amorphous InGaZnO4 with a low mass density of 4.75 g cm⁻³, Ga atom (bonded to 4 O; 3.71 Å from the defect) at an O vacancy holding one H (charge +1; as H on metal; the missing O was bonded to 2 In and 1 Zn; nearest metals In at 2.1 Å, Zn at 2.5 Å, In at 2.6 Å, Zn at 2.9 Å and Zn at 3.7 Å)
functional: r²SCAN
remark: such values missed their lab check; a learned potential made the glass
NQCC C_Q for Ga-71: -18.3 MHz
quadrupolar asymmetry: 0.39